Calculated properties

| Crystal | Symmetry | System | Method | Remark | Result |
|---|---|---|---|---|---|
| Ga7AlAs8 | F-43m, No. 216 | Ba atom occupying a Ga lattice site (BaGa), ordered alloy, 24g site, 4 As neighbours at a mean 2.46 Å | G0W0 from r2SCAN + r2SCAN relaxation energies | spin-orbit coupling matters here, and is left out; not converged with the cell's size; not checked against measurements | E(-/0) - E_VBM 0.78 eV |
| GaN | - | P atom occupying a N lattice site neighboring F at an interstitial site (P_N–F_i), total magnetic moment 1 μB for q = +2 and 0 μB for q = +1, metastable configuration at q = +1 | DFT (r2SCAN) | it has rearranged away from the named sites; one charge is never the lowest (negative U); such barriers missed their lab check, and real ones can be far lower | classical electron capture barrier at charge +2 from the configuration coordinate diagram 0.38 eV; electron capture barrier from Marcus theory (initial charge state +2) 0.13 eV; classical activation energy for hole capture at charge +1, from the CC diagram 0.05 eV; Marcus activation energy for hole capture by the defect in charge state +1 0.07 eV |
| Ti2AlN | P63/mmc, No. 194 | MAX phase, (0001)[1-100] shear, other stresses relaxed | DFT-PBEsol | not checked against measurements | engineering shear strain γ at the ideal shear strength 12.2 % |
| reaction Zr(CH3)2Cp2* → Zr(CH2)(CH3)Cp2* + H* on Al-terminated D023-ZrAl3(110) | - | - | r2SCAN+rVV10//rev-vdW-DF2 | the same calculation in rev-vdW-DF2 missed its lab check; the barrier may be too low, as DFT didn't follow the whole path | reaction barrier measured from the adsorbed reactant 1.06 eV; E_a,app (from the gas-phase reactant) 0.20 eV |
| pristine Co(0001) | - | ordered monolayer of the phosphonic acid C11H26NO3P (R-PO(OH)2 → RPO3H* + ½ H2, R = 11-aminoundecyl), 3.81 molecules per square nanometre, with 1 in the computational cell | BEEF-vdW on rev-vdW-DF2 geometries | this kind of calculation missed its lab check; such changes were mostly too negative | ΔWF upon coating -2.27 eV |
| elementary step SiHBr2* → SiBr2* + H* on Si-terminated MoSi2(10-11) (hexagonal phase) | - | - | harmonic transition-state theory on optB88-vdW//rev-vdW-DF2 | the same calculation in rev-vdW-DF2 missed its lab check on barriers; the surface itself rearranges; a bond is so stretched that an adsorbate may be little more than its pieces; no saddle, as the path falls straight to the products | log₁₀ of the forward rate constant k_f (s⁻¹) at 200 °C 11.3; log₁₀ of the forward rate constant k_f (s⁻¹) at 300 °C 11.5; log₁₀ of the forward rate constant k_f (s⁻¹) at 400 °C 11.6 |
| baddeleyite (ZrO2) | - | Ir atom occupying a Zr lattice site (IrZr), total magnetic moment 1 μB for q = -4 and 0 μB for q = -5 | hybrid DFT (HSE06) | it has rearranged away from the named sites; one charge is never the lowest (negative U) | mass-weighted displacement ΔQ between charge states -4 and -5 3.49 amu^½ Å; max. atomic displacement, -4/-5 0.17 Å |
| the aqueous cleavage of the Cd-Se bond of Cd(OH)(H2O)2-SeH (a cluster model of CdSe) by OH⁻ | - | 3 further explicit waters, etchant at 1 mol/L, hydrolysis | ωB97M-V/C-PCM//B3LYP-D4 | this method missed its lab check; the change with temperature is unreliable; the metal has fewer neighbors than in many solids, so may react far more easily than its film; the metal may hold too few waters; ωB97M-V's barriers on metals are below measured ones | log₁₀(k_TST/s⁻¹) per bond (80 °C, [etchant] = 1 M) 2.3 |
| zircon-type HfSiO4 | - | Al atom occupying a Si lattice site neighboring a Ti atom occupying a Hf lattice site (AlSi–TiHf), charge -1, atom: Al with 4 O at 1.72 to 1.75 Å, part of the defect | PBEsol ΔSCF on r2SCAN geometries | such values missed their lab check, which had only other elements | ΔE_B(Al 2p) relative to Al_Si (q = -1) 0.17 eV |
| amorphous indium gallium oxide with an atomic In:Ga ratio of 2:1 | - | Ga atom (bonded to 5 O at 1.85 to 2.13 Å), defect-free, melt-quenched sample 4 | DFT (r2SCAN) | such values missed their lab check; a learned potential made the glass | ⁷¹Ga QCC (C_Q) -13.3 MHz; η_Q 0.77 |
| alpha-Al2O3 | R-3c, No. 167 | Ag atom occupying an Al lattice site (AgAl), total magnetic moment 2 μB for q = 0 and 1 μB for q = -1 | DFT (r2SCAN) | such values missed their lab check | reorganization energy in charge state 0, from the optimized geometry of charge state -1 1.04 eV; Huang–Rhys factor in charge state 0, starting from the geometry of charge state -1 19; ħΩ (charge 0, 0/-1 configuration coordinate) 43 meV; reorganization energy in charge state -1, from the optimized geometry of charge state 0 1.13 eV; Huang–Rhys factor in charge state -1, starting from the geometry of charge state 0 21; ħΩ (charge -1, 0/-1 configuration coordinate) 43 meV |
| (2×1) reconstruction of clean Si(001) | - | band of the bend of OH bonded to Ge (one mode per cell) at the reacting site after the step H2O(g) → OH* + H* (at neighbouring atoms of two dimers in one row (bare Ge and bare Ge)), slab model with a cell area of 2.4 nm² | DFT-PBEsol | not checked against measurements; the product may have lower forms; rough, from few k-points | IR band intensity per simulation cell (sum over both field directions parallel to the surface) 13 km/mol |
| hydroxylated m-HfO2(-111) with 2.3 terminal and 2.3 bridging OH groups per nm² | - | band of the Hf-O stretch of OH bonded to Hf and In (mixed with the symmetric In-C stretch of CH3 bonded to In; In-O stretch of OH bonded to Hf and In; one mode per cell) at the reacting site after the step O-H* + InMe3 → O-InMe2* + CH4, slab model with a cell area of 1.3 nm² | DFT-PBEsol | another conformer than in r2SCAN+rVV10; the product may have lower forms | average length of the stretching bonds 2.109 Å |
| Al atom adsorbed on Mo(110) at an Al precoverage of 14.3 nm⁻² | - | periodic surface cell of 1.12 square nanometres | optB88-vdW//rev-vdW-DF2 | the same calculation in rev-vdW-DF2 missed its lab check on clean surfaces | formation energy, Al(s) reference -0.06 eV; ΔΔE_ads vs. clean surface (positive = weaker binding) 0.54 eV |
| pristine Ir(111) | - | Ta atom (bonded to 5 F, and to Ir of the surface) of intact adsorbed TaF5, adsorption density 0.98 nm⁻² | r2SCAN on r2SCAN+rVV10 geometries | - | Ta Bader charge (ground state) 2.95 e; Bader charge on core-ionised Ta, counting the hole's positive charge 2.64 e; gain in QTAIM electron population of the adsorbate due to the core hole (exaggerates the charge transfer) 1.00 |
| amorphous indium gallium zinc oxide with an atomic ratio of In:Ga:Zn = 2:1:3 | - | Zn atom (neighbours O at 1.93, 2.02 and 2.05 Å; H at 1.59 Å; nearest metal In at 2.82 Å; 1.59 Å from the defect) at an O vacancy holding two H (charge 0; as two H on metals; the missing O was bonded to 1 Ga and 3 Zn; nearest metals Zn at 1.9 Å, Zn at 2.0 Å, Zn at 2.5 Å, Ga at 3.2 Å and Zn at 3.3 Å) | DFT (r2SCAN) | not checked against measurements; a learned potential made the glass; with the core hole its sign may differ | initial-state Zn 1s core-level shift (CLS) from the mean Zn binding energy in the defect-free film 0.38 eV; initial-state ΔBE(Zn 1s) vs. the same atom without the defect 0.63 eV |
| an In vacancy near the interface of Al2O3 on As-terminated In0.5Ga0.5As(001) | - | 5.4 Å into the In0.5Ga0.5As from interface 2, the lower As-terminated (001) face of In0.5Ga0.5As against Al2O3, at a site bonded to 4 As | hybrid DFT (HSE06) | one site in one model; the defect moves or rebonds away from this site; this method missed its lab check; includes rebonding | mass-weighted displacement ΔQ between charge states +1 and -1 33.4 amu^½ Å |
| ZnSe | - | Cr atom occupying a Zn lattice site (CrZn), total magnetic moment 3 μB for q = +1 and 4 μB for q = 0 | HSE06 + one-dimensional multiphonon theory | from an extrapolated curve; such values missed their lab check badly, and real capture can be far faster | direct multiphonon hole capture cross-section at 300 K, charge state 0 1.4e-14 cm²; direct multiphonon hole capture cross-section at 150 K, charge state 0 1.7e-14 cm²; direct multiphonon hole capture cross-section at 450 K, charge state 0 1.1e-14 cm²; hole trapping coefficient at 300 K via direct multiphonon emission, trap charge state 0 prior to capture 1.7e-07 cm³/s; activation energy of the hole capture cross section near 300 K for charge state 0 -0.01 eV |
| aqueous [Hf(HPO4)2(OH)(H2O)2]⁻ ion | - | pentagonal bipyramidal, singlet, ligand bound by 4 phosphoryl O, protonated at phosphoryl O ×2; ligand, in any protonation state: phosphate | B3LYP-D4/C-PCM with no outer waters | - | shortest bond length from Hf to the ligand's phosphoryl O 2.170 Å; longest bond length from Hf to the ligand's phosphoryl O 2.192 Å; Hf–O_OH distance 1.986 Å; length of the shortest Hf–OH₂ bond 2.261 Å; longest Hf–O(H2O) bond 2.315 Å |
| zero-bias junction of FE Hf0.5Zr0.5O2(001) (Pca2_1) with Ta-terminated TaN(111) on both sides | - | 8 cation planes thick, ordered alloy, rock-salt TaN strained to fit the film, abrupt single-domain model, polarization counted from cubic fluorite, with 1 O removed for each outermost cation at its top interface | PBEsol on r2SCAN+rVV10 geometries | not checked against measurements; an electrode reconstructed | polarisation-induced change in mean electron barrier Δφ_n (both interfaces, up state minus down state) -0.83 eV; energy difference between the two polarisation directions (upward minus downward) 0.14 J/m^2 |
| NiSi2 | Fm-3m, No. 225 | fluorine trapped by the nickel vacancy | RPBE on rescaled r2SCAN geometries | not checked against measurements | common logarithm of the vacancy content per matrix atom that puts half of the F in F–vacancy complexes at 100 °C -12.3; common logarithm of the vacancy content per matrix atom that puts half of the F in F–vacancy complexes at 400 °C -7.5; common logarithm of the vacancy content per matrix atom that puts half of the F in F–vacancy complexes at 800 °C -5.2 |
| reaction RuH2(PF3)4* → RuH(PF3)4* + H* on Al-terminated RuAl(100) precovered with 13.6 H per nm² | - | periodic surface cell of 1.61 square nanometres | harmonic transition-state theory on optB88-vdW//rev-vdW-DF2 | the same calculation in rev-vdW-DF2 missed its lab check on clean surfaces' barriers; an adsorbed state may be short-lived; it may split as it lands; only an estimate, as no saddle converged; may be too fast, as any rise to the separated fragments isn't counted | log₁₀ of the forward rate constant k_f (s⁻¹) at 200 °C 12.9; log₁₀ of the forward rate constant k_f (s⁻¹) at 300 °C 12.8; log₁₀ of the forward rate constant k_f (s⁻¹) at 400 °C 12.8 |
| W(110) + 0.5 ML O (2×1, 3-fold hollow) + 10.6 F(ads) per nm² | - | reaction 1/2 F2(g) → F(surface), in-plane supercell area: 1.13 nm2 | r2SCAN+rVV10 | this method missed its lab check; a rebuilt layer, which a real surface needn't reach | mean ΔE_rxn from zero up to this coverage -3.74 eV; mean energy change of the reaction on going from 7.1 nm⁻² to this coverage -3.34 eV |
| the reaction ScCp2Cl* → ScCp2* + Cl* on Al/Sc-terminated Al3Sc(111) precovered with 3.4 CH3CH(CH2)CH3 per nm² | - | 2.03 nm² cell | harmonic transition-state theory on RPBE//rev-vdW-DF2 | the barrier may be too high, as the path starts above the reactants' lowest state; may be too fast, as any rise to the separated fragments isn't counted; the reactant is unbound in this method, so this means little | log₁₀ of the forward rate constant k_f (s⁻¹) at 200 °C -11.2; log₁₀ of the forward rate constant k_f (s⁻¹) at 300 °C -7.3; log₁₀ of the forward rate constant k_f (s⁻¹) at 400 °C -4.6 |
| amorphous gallium zinc oxide with an atomic Ga:Zn ratio of 1:2 | - | O atom (bonded to 4 Zn; 3.49 Å from the defect) at interstitial H (charge +1; as a hydroxyl; nearest metals Ga at 2.2 Å, Ga at 2.4 Å, Zn at 2.5 Å, Zn at 2.7 Å and Zn at 2.9 Å) | DFT (r2SCAN) | such values missed their lab check; a learned potential made the glass; the sign means little, as η is near 1 | ¹⁷O quadrupole coupling constant (C_Q) -1.33 MHz; η_Q 0.95 |
| amorphous indium zinc oxide with an atomic In:Zn ratio of 1:2 | - | O atom (bonded to 2 In and 2 Zn at 1.93 to 2.23 Å) (the lower in coupling of 2 such), defect-free, melt-quenched sample 7 | HSE06 on r2SCAN geometries | such values missed their lab check; a learned potential made the glass | ¹⁷O quadrupole coupling constant (C_Q) -2.93 MHz |
| BiSbTe3 | P2/m, No. 10 | Ir-on-Bi substitution, alloy with an ordered atomic arrangement | r2SCAN+rVV10 with HSE06 band edges | this method missed its lab check | only stable charge state 0.00 e |
| amorphous gallium zinc oxide with an atomic Ga:Zn ratio of 1:1 | - | O atom (bonded to 3 Ga; 2.85 Å from the defect) at an O vacancy holding one H (charge +1; as H on metal; the missing O was bonded to 2 Ga and 1 Zn; nearest metals Ga at 1.8 Å, Zn at 2.1 Å, Ga at 2.8 Å, Zn at 2.9 Å and Ga at 3.2 Å) | HSE06 on r2SCAN geometries | such values missed their lab check; a learned potential made the glass | ¹⁷O quadrupole coupling constant (C_Q) 5.75 MHz |
| HfC | Fm-3m, No. 225 | B at an interstitial site (B_i), minimum-energy position, 3 C and 1 Hf around B, α-B (rhombohedral) as the reservoir | DFT (r2SCAN) | not checked against measurements | heat of solution without zero-point correction 2.96 eV |
| added sulfur atom in amorphous WSi2 | - | in one cell, at the most stable site, with nearby atoms Si 2.32, W 2.37, W 2.43, W 2.56, Si 2.58 Å away | DFT (r2SCAN) | a most stable site has a host atom moved to another place, and a lower one may have been missed; a learned potential made the glass | partial charge on sulfur from Bader analysis -1.05 e; approximate partial atomic volume of sulfur 11.0 Å^3; maximum host-atom displacement d_max (found for silicon) 3.29 Å |
| gaseous Ti(NH2)(NMe2) | - | name: amido(dimethylamido)titanium | G0W0@ωB97X-D3(BJ)//ωB97X-D3(BJ) | not checked against measurements; a structure keeps a stray imaginary mode | binding energy of the occupied level numbered 1 from the HOMO, degenerate sets counted once 6.1 eV; binding energy of the occupied level numbered 2 from the HOMO, degenerate sets counted once 6.9 eV; binding energy of the occupied level numbered 3 from the HOMO, degenerate sets counted once 8.3 eV; binding energy of the occupied level numbered 4 from the HOMO, degenerate sets counted once 9.0 eV; binding energy of the occupied level numbered 5 from the HOMO, degenerate sets counted once 10.9 eV; binding energy of the occupied level numbered 6 from the HOMO, degenerate sets counted once 12.1 eV |
| wurtzite GaN doped with 33.3% Gd on the cation sites | - | 0% biaxially strained (0001) film, disorder represented by a single Ga32Gd16N48 SQS, concerted polarization flip through the flat-layered hexagonal structure | DFT (LDA) | not checked against measurements | energy barrier for polarization reversal 349.4 meV per formula unit; energy offset of the reversed-polarization state from the starting state, without dopant migration 0.8 meV per formula unit |